{"formula": "isolated neutral Mg–Si diatomic system", "case": "lowest electronic state found, positive when Si carries the partial positive charge", "xc": "scalar-relativistic r²SCAN", "dipole moment μ at an interatomic distance of 0.1 Å [D]": 1.62, "dipole moment μ at an interatomic distance of 0.125 Å [D]": 1.36, "dipole moment μ at an interatomic distance of 0.15 Å [D]": 1.15, "dipole moment μ at an interatomic distance of 0.2 Å [D]": 1.64, "dipole moment μ at an interatomic distance of 0.25 Å [D]": 1.68, "dipole moment μ at an interatomic distance of 0.3 Å [D]": 1.58}
{"formula": "gas-phase ion-pair formation e⁻ + ScH(OMe)2 → Sc(OMe)2⁺ + H⁻ + e⁻", "xc": "r²SCAN-D4//ωB97X-D3(BJ)", "remark": "not checked against measurements", "minimum energy thermochemically required for the reaction at 0 K [eV]": 7.87}
{"formula": "Si-O bond breaking by HF(aq) in SiO2 modeled as a Si(OSiH3)2F-OSiH3 cluster", "case": "3 additional explicit H₂O, etchant at 1 mol L⁻¹, associative reaction path", "xc": "DLPNO-CCSD(T)/CBS//B3LYP-D4 plus ωB97M-V/SMD solvation", "remark": "this method missed its lab check; the change with temperature is unreliable", "log10(k_Eyring/s⁻¹) per bond at 80 °C with 1 mol/L etchant": 3.7}
{"formula": "Si(OSiH3)F2-OSiH3 in an aqueous medium", "case": "unreacted, with the bond to be attacked shown as a dash", "xc": "B3LYP-D4/C-PCM", "length of the Si–O bond to the leaving group [Å]": 1.590}
{"formula": "Sn in place of Ti at the 180° domain wall on (100) in tetragonal BaTiO3", "case": "with a and b clamped to SrTiO3, charge 0, defect at (0.5, 0.5, 0.5) of the non-polar parent's cell, one defect per 65 Å² of wall", "xc": "r²SCAN+rVV10", "remark": "not checked against measurements; the defect partly reverses its neighbours", "domain-wall binding energy of the defect (positive = bound) [eV]": 0.033, "absolute domain-to-domain energy difference of the defect [eV]": 0.000}
{"formula": "Si(100)-(2×1):H with one H per dimer atom", "case": "reaction Ru(dmbd)(CO)3 → Ru(dmbd)(CO)2* + CO (Ru(dmbd)(CO)3 = tricarbonyl(2,3-dimethylbutadiene)ruthenium), simulation cell cross-section 1.18 nm²", "xc": "ωB97M-V//r²SCAN+rVV10", "remark": "not checked against measurements", "ΔE_rxn (separated reactants → adsorbed products) [eV]": -0.13, "overall reaction energy, separated reactants to separated products [eV]": 0.11, "energy required to desorb the gaseous product [eV]": 0.24}
{"formula": "Ir(111) + 15.7 N/nm² (adsorbed on the bare surface)", "case": "reaction NH3(g) → N(surface) + 3/2 H2(g), 0.76 nm^2 surface supercell", "xc": "rev-vdW-DF2//r²SCAN+rVV10", "remark": "r2SCAN+rVV10 missed its lab check; a rebuilt layer, which a real surface needn't reach", "mean reaction energy between zero coverage and this coverage [eV]": 1.54}
{"formula": "clean InAs(111)B(2×2) slab", "case": "reaction H2S(g) → SH* + H* (dissociative adsorption) at two atoms of one trimer (bare As and bare As), periodic surface cell, 1.92 nm²", "xc": "transition-state theory on ωB97M-V//r²SCAN+rVV10", "remark": "r2SCAN+rVV10 missed its lab check on barriers", "log10(rate/s⁻¹) per free site from the gas at 1 Torr, 400 °C": -10.6, "log10(rate/s⁻¹) per free site from the gas at 1 Torr, 550 °C": -8.1, "log10(rate/s⁻¹) per free site from the gas at 1 Torr, 700 °C": -6.4, "log10 of the rate constant in s⁻¹ from the adsorbed state at 400 °C": -3.2, "log10 of the rate constant in s⁻¹ from the adsorbed state at 550 °C": -0.5}
{"formula": "SiFI(ads) → SiF(ads) + I(ads) on CoSi(100) with mixed Co/Si termination", "xc": "optB88-vdW//rev-vdW-DF2", "remark": "not checked against measurements", "energy of reaction with all species adsorbed separately [eV]": 0.23}
{"formula": "an O vacancy holding one H in amorphous In-Ga-Zn oxide (In:Ga:Zn = 2:1:2)", "case": "mean over sites", "xc": "DD-PBE0", "remark": "a learned potential made the glass; not checked against measurements", "reaction energy per H for filling the vacancy from H2 gas (negative = favorable), charge state 0 when empty and +1 when filled, Fermi level at the CBM [eV]": -0.21, "reaction energy per H for filling the vacancy from H2 gas (negative = favorable), charge state +2 when empty and +1 when filled, Fermi level at the CBM [eV]": -0.95}
{"formula": "zinc-blende SiGe", "sg": "F-43m", "case": "vacancy of Ge next to a vacancy of Si, an ordered alloy, charge -2, spin 1, about Cs symmetry, nucleus: Si with 4 Ge at 2.40 to 2.42 Å, 2.42 Å from the atom with the most spin, mean of 2 alike", "xc": "r²SCAN on HSE06 geometries", "remark": "the isotropic part lacks core polarization", "isotropic hyperfine interaction with the ²⁹Si nucleus [MHz]": -11.6, "axial spin-dipolar term b of the ²⁹Si A-tensor (A∥ = a_iso + 2b) [MHz]": -2.42}
{"formula": "(2×2)-O_hcp/Ru(0001) at θ_O = 0.25", "case": "surface Ru atom (bonded to H and 9 Ru; 1.2 Å below the adsorbate-free surface's top heavy atom) beside intact adsorbed SiMe3(NMe2), areal coverage of 0.99 per square nanometer", "xc": "r²SCAN on r²SCAN+rVV10 geometries", "ground-state QTAIM charge of Ru [e]": 0.03, "Bader atomic charge q(Ru) in the core-hole final state, hole charge counted [e]": -0.25}